* grain-boundary diffusion of Cu along the (10-13)[1-210] symmetric tilt boundary of hcp Ru: DFT-r2SCAN (remark: this method missed its lab check) E<sub>segr</sub> vs the solute in its ground-state site in bulk Ru (<0 = bound) -0.60 eV